The reaction O-[C3H9Si]* + TaCl5 → O-TaCl4* + [C3H9Si]Cl at a full inhibitor layer of (dimethylamino)trimethylsilane (bound by SiMe3(NMe2) + H* → SiC3H9* + C2H7N; 0.7 per nm²) on methylated amorphous SiO2 (a model of SiOCH), with 2.8 Si-CH3 and 1.4 OH per nm² (1.45 nm² cell, gas at 10 Pa) was studied in transition-state theory on optB88-vdW//r2SCAN+rVV10 (remark: not checked against measurements; one patch of a glass that a learned potential made; the slab may have a lower form; with estimated vibrations), where its log10(net TOF / s⁻¹) at 250 °C, without competing reactions equals -10.8, its log10(net TOF / s⁻¹) at 400 °C, without competing reactions equals -8.6 and its log10(net TOF / s⁻¹) at 550 °C, without competing reactions equals -7.1.